Simulation summary

compound  space group  system  method  remark  result
orthorhombic HfSi$_2$O$_6$  C222, No. 21  -  RPBE  -  heat of formation -2.73 eV per atom
monoclinic titanium tantalum carbide (TiTaC$_2$)  P2/m, No. 10  -  DFT-PBE  -  heat of formation -0.84 eV per atom
hexagonal hafnium zirconium nitride (HfZr$_5$N$_6$)  P-6m2, No. 187  +2.4% biaxial strain in the (11-20) plane  DFT-PBE  -  strain perpendicular to the (11-20) plane -1.185 %
Li2PbO3  Cmc21  -  MACE-MPA-0 (machine-learned potential)  without LO-TO splitting  top zone-centre optical mode 585 cm^-1
tetragonal CeRuPO  P4/nmm, No. 129  at 5 GPa  DFT-PBEsol  -  highest spin magnetic moment among all atomic sites 0.311 μB
trigonal cesium gold oxide (CsAu$_3$O$_2$)  P-3m1, No. 164  -  DFT-PBE  -  C33 9.93 GPa; C44 1.51 GPa; ν (Hill average) 0.393; v$_L$ (polycrystal) 1.287 km s⁻¹; S-wave velocity of the polycrystalline material 0.540 km s⁻¹; θ$_D$ from elastic constants 59.29 K
cubic ordered K$_{0.5}$Na$_{0.5}$ZnF$_3$  Fm-3m, No. 225  -  PW91  -  m$_e$* 0.46 m₀
monoclinic ordered Ta$_{0.25}$Nb$_{0.75}$P  C2, No. 5  -1.5% uniaxial strain along [100]  DFT (LDA)  -  atomic volume 15.2 A^3/atom
β-InSe  -  +1.5% biaxial strain in the (0001) plane  PBEsol+D3(BJ)  -  lowest ω$_{opt}$(Γ) (< 0 if imaginary) 21.78 cm^-1
MnHI  P63/mmc  -  DFT-PBEsol  -  magnetic moment per atom 1.64 Bohr magnetons per atom
orthorhombic ordered Ga$_{0.5}$Al$_{0.5}$As$_{0.5}$Sb$_{0.5}$  Pmm2, No. 25  -  PET-OMAD-S (machine-learned potential)  -  compression modulus 56 GPa
orthorhombic chromium iron fluoride (Cr$_2$FeF$_9$)  Cmcm, No. 63  -  PBE+U  -  highest spin magnetic moment among all atomic sites 4.430 μB